Computed values

Compound & Space group & Case & Theory & Remark & Result & measured \\
\hline
tetragonal AgGaSeS & P-4 & Zn substitutional on Ga (next to 4 S), sublattice concentration 1/8 & SevenNet-l3i5+D3(BJ) (machine-learned potential) & - & substitution energy 0.5 eV & - \\
rhombohedral V₂CO & R-3m & (11-20) facet, 8.7 Å thick film & DFT (LDA) & - & mean distance to the nearest neighbour 1.957 Å; distance between the film's outermost nuclei 7.548 Å; shortest distance between two atoms 1.925 Å & - \\
TiTaAl4 & Amm2 & (010) surface, 3.9 Å film & DFT (LDA) & - & work function 4.4 eV & - \\
trigonal InAlN₂ & P3m1 & Sn substitutional on Al, (0001) biaxial strain ε_∥ = +1.6% (ordered-cell indexing), 1 of 9 sublattice sites & DFT-PBEsol & - & computed widest gap near the Fermi level 0.682 eV; computed gap between filled and empty levels 0.000 eV & Al0.5In0.5N (alloy, wurtzite, P63mc): optical gap = 2.56 eV (film, sputtered on sapphire, degenerate n-type 10^20-10^21 cm-3, Burstein-Moss shifted) \\
orthorhombic MoGeO₄ & Cmmm & (010) facet, 10.1 Å thick film & DFT-r2SCAN & not the ground state; doubtful: it includes the strain energy of another functional's geometry & surface energy 1.0 J/m2 & - \\
trigonal MoSSe & P-3m1 & sheet, N = 2 layers & optB88-vdW & - & electron affinity 4.8 eV & - \\
Zr3Al & P63/mmc & (0001) surface, 10.0 Å film & DFT-PBEsol & - & surface energy 1.9 J/m2 & - \\
W₂NbReS₈ & - & sheet & MACE-MPA-0 (machine-learned potential) & - & formation energy -0.8 eV/atom & - \\